crystal	system	theory	remark	0 K thermochemical limit for the reaction [eV]
gas-phase electron-impact dissociative ionization e + CClI3 → CClI2⁺ + I + 2e	-	CCSD(T)//ωB97X-D3(BJ)	-	9.19
dissociative attachment process e + CF3COOH → F + CF2C(O)OH⁻ in the gas phase	parent molecule: trifluoroacetic acid	ωB97M-V//ωB97X-D3(BJ)	not checked against measurements	3.30
gas-phase reaction e + ZrF(OH)3 → OH⁺ + ZrF(OH)2 + 2e	-	ωB97M-V//ωB97X-D3(BJ)	not checked against measurements	18.41
formation of the C2H4⁺/Ni(CO)2⁻ ion pair in electron collisions with free Ni(C2H4)(CO)2 molecules	-	PBE0-D3(BJ)//ωB97X-D3(BJ)	not checked against measurements; the double hybrid and the other functionals disagree	11.00
the gas-phase dissociative electron attachment e⁻ + Si(NH2)(NMe2) → Si(NMe2)⁻ + NH2	-	r²SCAN-D4//ωB97X-D3(BJ)	not checked against measurements; a ground state's spin is unsure	3.68
gas-phase dissociative ionization e⁻ + Te(vinyl) → Te + C2H3⁺ + 2 e⁻	-	r²SCAN-D4//ωB97X-D3(BJ)	not checked against measurements	11.33
gas-phase ion-pair formation e⁻ + GaHMe2 → GaHMe⁺ + CH3⁻ + e⁻	-	r²SCAN-D4//ωB97X-D3(BJ)	not checked against measurements	9.65
gas-phase dissociative electron attachment e⁻ + Sb(SiMe3) → Sb⁻ + SiMe3	-	CCSD(T)//ωB97X-D3(BJ)	not checked against measurements	1.23